First-principles data

Compound & Symmetry & Method & Volume [Å3/atom] \\
\hline
Si$_5$C$_3$ & #121 & r²SCAN & 12.4 \\